First-principles data

Rh2Ni3Al10 (P4/mmm) ((001)-plane biaxial strain: +1.5%) was studied in revPBE, where its density of states within about 0.4 eV of the Fermi level equals 0.412 states/eV per atom.

Within GGA-PBEsol, ordered ZrS0.5SeTe0.5 (P3m1) (uniaxial strain ∥ [1-100]: +1%) is found to have a density of states within about 0.4 eV of the Fermi level of 0.467 states/eV per atom.

Within GGA-PBE, ordered Sn0.5Si0.5Ge4C (Cm) ((010) biaxial strain, ε∥ = +1.6%, ε⊥ = 0) is found to have a density of states within about 0.4 eV of the Fermi level of 0.104 states/eV per atom.

MnFeNi (Fmm2) was studied in GGA-PBE, where its density of states within about 0.4 eV of the Fermi level equals 1.338 states/eV per atom and its largest spin moment on one atom equals 2.142 μB.

MnNiH4 (P4/mmm) was studied in vdW-DF2, where its density of states within about 0.4 eV of the Fermi level equals 0.304 states/eV per atom.

Within GGA-PBE, Ti4ZrSe10 (P-3m1) is found to have a density of states within about 0.4 eV of the Fermi level of 0.309 states/eV per atom.

Ga3B3N5As (P3m1) (1 GPa) was studied in DFT-LDA, where its density of states within about 0.4 eV of the Fermi level equals 0.119 states/eV per atom.

Within PBE+D3(BJ), W2Sn2S3Se5 (P3m1) (at 8 GPa) is found to have a density of states within about 0.4 eV of the Fermi level of 0.297 states/eV per atom.

V5B2Si (I4/mcm) was studied in AM05, where its density of states within about 0.4 eV of the Fermi level equals 0.464 states/eV per atom.

Hf3Nb2O10 (I4/mmm) (+2.4% biaxial strain in the (001) plane) was studied in DFT-LDA (remark: doubtful: the average over energy may be far from the value at the Fermi level itself, and can even change the other way), where its density of states within about 0.4 eV of the Fermi level equals 0.520 states/eV per atom.

Te2SO9 (Cmmm) was studied in r²SCAN, where its density of states within about 0.4 eV of the Fermi level equals 0.176 states/eV per atom.

Within r2SCAN+rVV10, ordered Hf0.25Zr0.25Ti0.5Mo2 (P3m1) is found to have a density of states within about 0.4 eV of the Fermi level of 0.676 states/eV per atom.

Within SCAN, ordered W0.5Mo0.5B2 (P63mc) is found to have a density of states within about 0.4 eV of the Fermi level of 0.269 states/eV per atom.

SnMo2VS8 (P-6m2) was studied in PBE+D3(BJ), where its density of states within about 0.4 eV of the Fermi level equals 0.202 states/eV per atom, its spin polarisation near the Fermi level equals -23.38 % and its largest spin moment on one atom equals 0.764 μB.

ordered W0.25Mo0.75C (P63/mmc) was studied in r²SCAN, where its density of states within about 0.4 eV of the Fermi level equals 0.329 states/eV per atom.

Within rev-vdW-DF2, Si6Ge5Sn (P3m1) (uniaxial strain ∥ [0001]: -1%) is found to have a density of states within about 0.4 eV of the Fermi level of 0.067 states/eV per atom.

Within GFN1-xTB (tight binding), W3ReS8 (Pmm2) (+1.2% uniaxial strain along [001]) (remark: doubtful: it relaxed to a cell whose proportions differ from the given one's by over 8%) is found to have a density of states within about 0.4 eV of the Fermi level of 0.210 states/eV per atom, an energy relative to the unstrained cell of 0.976 meV/atom and a uniaxial stress, positive in tension of 1.576 GPa.

Cd3Sn5S8 (Fmm2) was studied in rev-vdW-DF2 (remark: doubtful), where its density of states within about 0.4 eV of the Fermi level equals 0.136 states/eV per atom.

Within LAK, NbTi2C2Si (P-6m2) (remark: doubtful: the average over energy may be far from the value at the Fermi level itself, and can even change the other way) is found to have a density of states within about 0.4 eV of the Fermi level of 0.362 states/eV per atom.

TiCo6Pb3Si3 (P3m1) (same cell size and shape as TiCo6Ge3Si3) was studied in GGA-PBE, where its density of states within about 0.4 eV of the Fermi level equals 0.730 states/eV per atom.

Within GGA-PBEsol, CoNi3Si8 (Pmmm) is found to have a density of states within about 0.4 eV of the Fermi level of 0.214 states/eV per atom.

Co3NiSi8 (I4/mmm) was studied in DFT-LDA, where its density of states within about 0.4 eV of the Fermi level equals 0.278 states/eV per atom.

CrVSe4 (Imma) (2 GPa) was studied in r²SCAN, where its density of states within about 0.4 eV of the Fermi level equals 0.522 states/eV per atom, its spin polarisation near the Fermi level equals 64.37 % and its largest spin moment on one atom equals 2.698 μB.

Ge3Sn (Cm) was studied in GGA-PBEsol, where its density of states within about 0.4 eV of the Fermi level equals 0.088 states/eV per atom.